Calculated properties

Task: estimate the rev-vdW-DF2 result for Al(C2H5)F on Al-terminated gamma-TiAl(110).
Answer: nearest-neighbour Al_ads–Ti_surf distance 2.68 Å, shortest Al_ads–Al_surf distance 2.75 Å, nearest-neighbour F_ads–Al_surf distance 1.86 Å, Al-C bond length of the adsorbed species 1.98 Å, length of the longest C-H bond within the adsorbed species 1.11 Å and adsorbate C–C bond length 1.53 Å

Q: What does rev-vdW-DF2 give for AlCl3 on clean Ti(0001) (undissociated, 0.84 molecules/nm²) (remark: the program warned about an electronic state; may include a change of the slab's magnetic state; at best metastable, as a reacted form is lower in r2SCAN+rVV10)?
A: The shortest interfacial Al-Ti bond, adsorbate Al to substrate Ti is 2.48 Å.

Q: What does rev-vdW-DF2 give for AlCpI2 adsorbed on Al-terminated Al3Ti(110) (remark: some starts fell apart, so it may be short-lived)?
A: The nearest-neighbour Al_ads–Ti_surf distance is 2.64 Å, the shortest Al_ads–Al_surf distance is 2.86 Å, the nearest-neighbour I_ads–Al_surf distance is 2.79 Å, the Al-C bond length of the adsorbed species is 2.14 Å, the longest intra-adsorbate C-C bond length is 1.44 Å and the length of the longest Al-I bond within the adsorbed species is 2.97 Å.

Q: What does r2SCAN+rVV10 give for AlCl3 adsorbed on bare TiN(111), ending in Ti (coverage 1.08 per nm², intact) (remark: the slab's magnetism is unchecked; the slab's magnetism is probably much exaggerated; at best metastable, as a reacted form is lower in r2SCAN+rVV10)?
A: The shortest interfacial Al-Ti bond, adsorbate Al to substrate Ti is 2.74 Å, the shortest interfacial Cl-Ti bond, adsorbate Cl to substrate Ti is 2.69 Å and the largest change in aluminum-chlorine bond length on adsorption is 0.121 Å.